Calculated properties

initially bare 4H-SiC(11-20) after adsorption of 1.9 I per nm², surface unit cell of 1.07 nm² | RPBE//r²SCAN+rVV10 (remark: r2SCAN+rVV10 missed its lab check on level shifts) | vacuum-level shift ΔE_vac from the unmodified surface, with the slab-interior potential as reference: -0.15 eV